{"formula": "disodium dimolybdate", "sg": "C2/m", "case": "(021) surface", "xc": "DFT (r2SCAN)", "surface energy γ [J/m^2]": 0.30}
{"formula": "Cs4SnSe4 (cesium tin selenide)", "sg": "P-43n", "case": "(210) surface", "xc": "r²SCAN+rVV10", "surface energy γ [J/m^2]": 0.30}